{"formula": "indium-doped wurtzite GaN (16.7% of cation sites)", "case": "(0001) film, +1% epitaxial strain, one Ga40In8N48 SQS supercell", "xc": "DFT (LDA)", "remark": "not checked against measurements", "unit-cell dimension a [Å]": 3.243, "c-axis lattice constant [Å]": 5.197}